Task: estimate the PBEsol result for a lone Ir adatom on stepped Ru(0001) at the B step (triangular microfacet).
Answer: distance to the nearest Ru atom (at the step's foot) 2.49 Å, Bader charge (at the step's foot) -0.37 e and magnitude of its Hirshfeld spin moment (at the step's foot) 0.00 μB